DFT results

Compound; Symmetry; Theory; Result
trigonal C₃NbTaV; P3m1; PBEsol; "near-Fermi-level density of states (DOS, window half-width ≈ 0.2 eV) 0.408 states/eV per atom; direction-averaged Drude plasma frequency 5.369 eV; ħω_p,ab 5.418 eV; c-axis unscreened plasma energy 5.270 eV; direction-averaged resistivity scaling figure of merit (ρ0λ) 9.225 10⁻¹⁶ Ω m²; ρ0λ within the basal plane 8.985 10⁻¹⁶ Ω m²"
trigonal As₃BIn₂; P3m1; PBEsol; "density 5.543 g/cm3; mean distance to the closest neighbouring atom 2.359 Å; cell length a 4.001 Å; cell length c 10.05 Å; avg. NN distance at the In site (4 neighbors) 2.569 Å"